DFT results

Task: estimate the r²SCAN+rVV10 result for the (100) surface of orthorhombic Ga2Te5 (Pnnm, No. 58).
Answer: γ_surf 0.41 J/m^2

Task: estimate the r²SCAN result for the (001) surface of monoclinic AlInMgO4 (P2/m, No. 10).
Answer: γ_surf 0.71 J/m^2

Q: What does r²SCAN give for the (111) surface of elpasolite CrKCs2F6 (alt. termination) (remark: may be polar)?
A: The γ_surf is 0.63 J/m^2.

Q: What does r²SCAN give for the (01-12) surface of Li4Ga2Al (R-3m)?
A: The γ_surf is 0.64 J/m^2.

Task: estimate the r²SCAN+D4 result for the (110) surface of tetragonal HfY (P4/nmm, No. 129).
Answer: γ_surf 1.24 J/m^2

Q: What does GGA-PBEsol give for the (01-13) surface of trigonal In3Li2Ge3 (P-3m1, No. 164)?
A: The γ_surf is 0.60 J/m^2.

Q: What does r²SCAN+rVV10 give for the (132) surface of orthorhombic CdMg2Te3 (Imm2, No. 44)?
A: The γ_surf is 0.44 J/m^2.

Q: What does r²SCAN give for the (111) surface of BaSeF (C2/m) (remark: perhaps lowered by a distortion)?
A: The γ_surf is 0.26 J/m^2.

Q: What does r²SCAN give for the (53-1) surface of MnFe6Co2 (C2/m)?
A: The γ_surf is 2.58 J/m^2.

Q: What does r²SCAN give for the (103) surface of tetragonal Rh2SrSb2 (P4/nmm, No. 129)?
A: The γ_surf is 0.82 J/m^2.

Task: estimate the r²SCAN result for the (0001) surface of trigonal AgY2KO4 (P-3m1, No. 164).
Answer: γ_surf 0.73 J/m^2

Q: What does r²SCAN give for the (100) surface of tetragonal Zr3Si2 (P4/mbm, No. 127)?
A: The γ_surf is 2.17 J/m^2.

Q: What does r²SCAN+rVV10 give for the (010) surface of orthorhombic SnOHN (Cmc2_1, No. 36)?
A: The γ_surf is 0.47 J/m^2.

Q: What does r²SCAN+U give for the (001) surface of tetragonal Mo2Ga3BiLu2O12 (I4_1/acd, No. 142)?
A: The γ_surf is 1.36 J/m^2.

Q: What does DFT-LDA give for the (001) surface of tetragonal TaTi2 (I4/mmm, No. 139)?
A: The γ_surf is 1.78 J/m^2.

Q: What does r²SCAN+rVV10 give for the (331) surface of cubic Cd7MgTe8 (F-43m, No. 216)?
A: The γ_surf is 0.48 J/m^2.

Task: estimate the r²SCAN result for the (001) surface of ZrO(O2) (P21/m).
Answer: γ_surf 0.06 J/m^2

Q: What does r²SCAN+rVV10 give for the (10-1) surface of triclinic SiNOF5 (P1, No. 1)?
A: The γ_surf is 0.19 J/m^2.

Task: estimate the r²SCAN+D4 result for the (001) surface of tetragonal HfSe (P4/nmm, No. 129).
Answer: γ_surf 0.27 J/m^2

Q: What does r²SCAN give for the (100) surface of Ir2B (P42/mnm) (remark: perhaps lowered by a distortion)?
A: The γ_surf is 1.32 J/m^2.

Task: estimate the r²SCAN+rVV10 result for the (110) surface of cubic Bi3Sm (Pm-3m, No. 221).
Answer: γ_surf 0.60 J/m^2

Q: What does r²SCAN+rVV10 give for the (110) surface of cubic Bi3In4 (I-43d, No. 220)?
A: The γ_surf is 0.54 J/m^2.

Q: What does r²SCAN give for the (01-15) surface of TeO3 (R-3c)?
A: The γ_surf is 1.56 J/m^2.

Task: estimate the r²SCAN result for the (110) surface of tetragonal GaInN2 (I-42d, No. 122).
Answer: γ_surf 1.72 J/m^2

Q: What does r²SCAN give for the (120) surface of KNa2Pb3Mg3In3Se12 (P2/m)?
A: The γ_surf is 0.39 J/m^2.

Task: estimate the r²SCAN+rVV10 result for the (011) surface of orthorhombic Ga3Ag (Pmm2, No. 25).
Answer: γ_surf 0.73 J/m^2

Task: estimate the r²SCAN result for the (110) surface of FeCu (P4/mmm).
Answer: γ_surf 2.05 J/m^2

Q: What does r²SCAN give for the (110) surface of spinel In2CaS4?
A: The γ_surf is 0.44 J/m^2.

Task: estimate the r²SCAN result for the (101) surface of tetragonal Ag2BaGeS4 (I-42m, No. 121).
Answer: γ_surf 0.47 J/m^2

Task: estimate the r²SCAN result for the (112) surface of tetragonal Ti2AlAsO8 (I-42d, No. 122).
Answer: γ_surf 0.94 J/m^2

Task: estimate the r²SCAN result for the (10-10) surface of TiSi3C4 (P3m1) (remark: may be polar).
Answer: γ_surf 2.59 J/m^2

Q: What does r²SCAN give for the (110) surface of LiNi2Si (Fm-3m) (no spin)?
A: The γ_surf is 1.41 J/m^2.